First-principles data

MoNaF<sub>4</sub> in C2/c by r2SCAN → volume per atom 13 Å^3/atom
boron phosphate in Pc by r2SCAN → computed direct gap E<sub>g</sub>^dir 8.11 eV
AgNaCl<sub>2</sub> in P6<sub>3</sub>mc by r2SCAN+rVV10 → volume per atom 21 Å^3/atom
La3SbO4(OH) in R3m by r2SCAN+rVV10 → computed energy band gap 1.0 eV